RPA@r2SCAN run on tetragonal GaNbO₄ (space group #82) finished: energy relative to the C2/m structure = 147.9 meV/atom